Formula & Symmetry & System & Method & Remark & Surface energy [J/m²] \\
\hline
(111)-oriented cubic NiAs$_{2}$ surface & No. 225 & 10.0 Å film & PW91 & doubtful: it includes the strain energy of another functional's geometry & 0.57 \\
(010)-oriented orthorhombic TaNb$_{2}$CN$_{2}$ surface & No. 44 & 8.8 Å film & PBE & doubtful: it includes the strain energy of another functional's geometry & 1.32 \\
(10$\bar{1}$0)-oriented hexagonal WAl$_{5}$ surface & No. 182 & 12.8 Å film & r2SCAN & - & 2.22 \\
(100)-oriented orthorhombic Hg$_{5}$Se$_{2}$Te$_{3}$ surface & No. 44 & 9.2 Å film & PBE & - & 0.10 \\